DFT results

Task: estimate the r²SCAN+U result for Cu2NiO4 (#12) (remark: has imaginary modes; without LO-TO splitting).
Answer: highest Γ-point phonon frequency 687 cm⁻¹

Q: What does r²SCAN+U give for VB4O7 (#63) (remark: without LO-TO splitting)?
A: The highest Γ-point phonon frequency is 1182 cm⁻¹.